Computed values

PBEsol predicts that the surface step with line direction [011] on the (100) plane of titanium nitride in Fm-3m (stepped (3 -1 1) surface, terraces 4.5 Å across, non-reconstructed one-layer step, edge termination of second-lowest PBEsol formation energy with chemical potentials halfway between their limits, most undercoordinated atom Ti (3 neighbors), depleted in N by 0.5 atoms per repeat length relative to bulk and terraces, values for the Ti with 3 neighbors inside a 2.53 Å radius) has an outward displacement from the bulk site (normal to the vicinal surface) of -0.19 Å, a mean change in its bond lengths from the bulk of -6.1 % and a centre of its occupied d states (relative to the Fermi level) of -2.72 eV. harmonic transition-state theory on RPBE//rev-vdW-DF2 predicts that the surface reaction SiH2F_ads → SiHF_ads + H_ads on single-crystal Ir(211) (remark: the saddle is mainly another motion than the bond's breaking) has a log10 of the backward rate constant in s⁻¹ (300 °C, per site at unit coverages) of 0.5. PBE0-D3(BJ) gives the gas-phase reaction Hf(OiPr)4 → HfH(OiPr)3 + Me2CO a magnitude of the transition state's imaginary frequency of 99 cm-1, a C-H distance in the transition state (breaking bond) of 2.170 Å, a Hf-O distance in the transition state (breaking bond) of 2.325 Å and a Hf-H distance in the transition state (forming bond) of 1.913 Å. PBEsol on r²SCAN+rVV10 geometries gives W-doped 180° (010) domain wall (W on the Hf site) in the polar orthorhombic Pca2_1 phase of Hf0.5Zr0.5O2 (tetragonal pattern unchanged across the wall, polar layers unshifted, cations ordered in alternating planes ⊥ c, charge q = +2, defect position (0, 0, 0) in nonpolar parent-cell coordinates, wall area 53 Å²/defect) (remark: not checked against measurements; uncorrected for its images' field, which can attract the wall) a size of its energy difference between the two domains of 0.000 eV. scalar-relativistic r²SCAN gives an isolated neutral Ag–Re atom pair (lowest of the calculated electronic states) a highest occupied orbital energy (0.9 Å apart) of -4.44 eV, a highest occupied orbital energy (1 Å apart) of -4.58 eV, a highest occupied orbital energy (1.1 Å apart) of -4.41 eV, a highest occupied orbital energy (1.2 Å apart) of -4.48 eV, a highest occupied orbital energy (1.3 Å apart) of -4.29 eV and a highest occupied orbital energy (1.4 Å apart) of -4.56 eV. r²SCAN+rVV10 with PBEsol's Born charges and ε∞ gives a (111) superlattice of rock-salt MgO and BeO (3 and 1 cation planes in turn, stress-free, space group C2/m, pseudocubic axes a ≤ b ≤ c, single domain at 0 K and fixed strain) (remark: not checked against measurements; the rock-salt cell is probably only metastable; r2SCAN+rVV10 misses the rise in permittivity seen in real (Be,Mg)O films) a lowest principal static permittivity of 8.41, a middle principal static permittivity of 11.3 and a highest principal static permittivity of 12.9. ωB97M-V//r²SCAN+rVV10 gives AlMe3 adsorbed on α-quartz SiO2(0001) with 9.7 F per nm² (coverage 0.70 per nm², reacted: split into AlC2H6F (with F from the surface, on F) and CH3 (on Si), 1 Al-C bond opened) (remark: not checked against measurements; counts from the monomer, though the vapour can be largely dimers; other products may be lower) a reactive adsorption energy from the gas (negative if exothermic) of -1.38 eV. harmonic transition-state theory on rev-vdW-DF2 predicts that the surface reaction CH3N(CH3)CHCHN(CH3)CH3_ads → CH3N(CH3)CHCN(CH3)CH3_ads + H_ads on single-crystal Co(0001) (remark: this method missed its lab check on barriers) has a log10 of the forward rate constant in s⁻¹ (200 °C) of 10.2, a log10 of the forward rate constant in s⁻¹ (300 °C) of 10.8, a log10 of the forward rate constant in s⁻¹ (400 °C) of 11.2, a log10 of the backward rate constant in s⁻¹ (300 °C, per site at unit coverages) of 6.9 and a log10 of the reaction probability per collision from the gas (300 °C) of 0.0. r²SCAN gives an O atom (bonded to 2 In and 1 Ga; 3.10 Å from the defect) at an O vacancy holding two H (charge 0; as two H on metals; the missing O was bonded to 3 Ga; nearest metals Ga at 1.6 Å, Ga at 2.1 Å, Ga at 2.8 Å, Ga at 2.9 Å and Zn at 3.3 Å) in amorphous InGaZnO4 (cooled at 3 K/ps) (remark: not checked against measurements; a learned potential made the glass; includes a lasting rearrangement of the glass; with the core hole its sign may differ) an initial-state O 1s binding-energy shift (relative to its element's mean in the defect-free film) of -0.82 eV and an initial-state O 1s binding-energy shift (relative to the same atom without the defect) of 0.04 eV. r²SCAN on r²SCAN+rVV10 geometries predicts that a Cl atom (in Cl2MoO; bonded to Mo; Cl-Mo 2.23 Å) of reacted MoOCl4 (split into Cl2MoO (on Si) and 2 × Cl (on Si)) on adsorbate-free Si(100) with buckled Si-Si dimers in a p(2×2) arrangement (0.85 nm⁻² coverage) (remark: other products may be lower) has a Bader charge of Cl (ground state) of -0.48 e. RPBE//rev-vdW-DF2 gives the surface step Al(CH3)2Cl2* + NiCl* → Al(CH3)Cl2* + Ni(CH3)Cl* on the Al/Ni-terminated (110) face of NiAl (remark: this method puts whole depositions too far uphill) a reaction energy (each species adsorbed separately) of -0.41 eV. rev-vdW-DF2//r²SCAN+rVV10 gives the reaction Ge2H6(g) + Cl* → GeH3* + GeH3Cl(g) (exchange with a surface group; the two bonds swap partners) at a surface Ge atom next to Ge on Si(001)-2x1:Cl (2.36 nm² slab cell) (remark: not checked against measurements) an activation barrier (from the adsorbed state) of 1.98 eV, a transition-state energy (relative to the separated reactants) of 1.76 eV and a reverse barrier (from the adsorbed products) of 1.91 eV. r²SCAN predicts that wurtzite-type GaN with zinc substituted on 16.7% and tin on 16.7% of the cation sites (relaxed lattice parameters and positions (zero stress), one Ga32Zn8Sn8N48 SQS, no configurational averaging) (remark: not checked against measurements) has a longitudinal sound speed along c at open circuit of 7.42 km/s. r²SCAN+rVV10 predicts that the band of the skeletal bend at CH bonded to two C (mixed with the skeletal bend at C bonded to two C and N; the 2nd highest in wavenumber of 3 such; 2 modes per cell) at the reacting site after the step OH* + aniline → NHPh* + H2O on hydroxylated (-111) surface of monoclinic HfO2 with 2.3 terminal OH/nm² and 2.3 bridging OH/nm² (lateral cell size 1.3 nm²) (remark: not checked against measurements; the product may have lower forms) has an infrared intensity (per cell, field normal to the surface) of 2.7 km/mol. PBE0-D3(BJ)//ωB97X-D3(BJ) gives the post-reaction complex in the gas-phase reaction of WCl5 with Si(NH2)4 to give W(NH2)Cl4 and SiCl(NH2)3 (doublet; second reactant: a molecular model of an amino group; surface modeled: silicon nitride) (remark: not checked against measurements; strong spin-orbit coupling is left out) an enthalpy at 298 K relative to the separated reactants of -146.1 kJ/mol. ωB97X-D3(BJ) gives gaseous SF5Br⁻ (doublet, anion of: bromopentafluorosulfur) a highest Hirshfeld spin population on one F atom of 0.07 and a Hirshfeld spin population on the Br atom of 0.49. LC-ωPBE-D3(BJ)/SMD//B3LYP-D4 gives the aqueous oxidation of the Si-Si bond of Si(OSiH3)3-SiH3 (a cluster model of silicon under its native oxide) by peracetic acid (stepwise oxidative pathway, 1 M etchant, 3 added explicit waters) (remark: this method missed its lab check) a Gibbs energy of the reactant complex relative to the separated reactants (25 °C) of 24.3 kJ/mol, a Gibbs energy of the intermediate relative to the separated reactants (adduct, 25 °C) of 75.5 kJ/mol, a Gibbs energy of the second transition state relative to the separated reactants (Si-O forms, Si-Si breaks, O-O breaks and 2 H transfers, 25 °C) of 100.3 kJ/mol and a Gibbs energy of the product complex relative to the separated reactants (25 °C) of -513.3 kJ/mol. r²SCAN-D4//ωB97X-D3(BJ) gives the gas-phase dissociative ionization e⁻ + TeF5 → TeF4⁺ + F + 2 e⁻ (remark: not checked against measurements) a thermochemical threshold energy at 0 K of 13.91 eV. RPBE predicts that tantalum nitride in P-6m2 (WC prototype, fully relaxed shear in the (10-11)[-12-10] slip system) (remark: not checked against measurements) has an engineering shear strain at the peak stress of 17.5 %. RPBE//rev-vdW-DF2 predicts that CH3OH* → CH3* + OH* on Si-terminated PtSi(011) (lattice parameters b < a < c) (remark: not checked against measurements) has a reaction energy (each species adsorbed separately) of -2.53 eV. PBE0-D3(BJ)//ωB97X-D3(BJ) predicts that gaseous H2CS (name: thioformaldehyde) (remark: not checked against measurements) has a vertical electron affinity of 0.40 eV, an adiabatic electron affinity of 0.66 eV and an anion vertical detachment energy of 0.79 eV. ωB97X-D3(BJ) predicts that gaseous InF2I (name: difluoroiodoindium) has a zero-point energy of 0.113 eV. ωB97M-V/SMD//B3LYP-D4 gives the first transition state for cleavage of the Si–O bond in the SiO2 cluster model Si(OH)F2-OSiH3 by HF2⁻ in aqueous solution (1 further explicit water, etchant at 1 mol/L, associative path; at this point: Si-F forms and H transfer) a Si-O Wiberg bond order (bond to the leaving group) of 0.73, an intrinsic atomic orbital charge on the central Si of 2.02 e, an intrinsic atomic orbital charge on the leaving O of -1.02 e and a Si-F Wiberg bond order (forming bond) of 0.18. rev-vdW-DF2 predicts that CH2N* dissociation to HCN* and H* on C54-phase TiSi2(131) with mixed Si/Ti termination (indexed with a < b < c) has a C-H distance in the transition state (breaking bond) of 1.65 Å, a magnitude of the transition state's imaginary frequency (rigid slab) of 864 cm-1, a net Bader charge on the adsorbate in the transition state of -1.74 e and a zero-point correction to the forward barrier of -0.14 eV.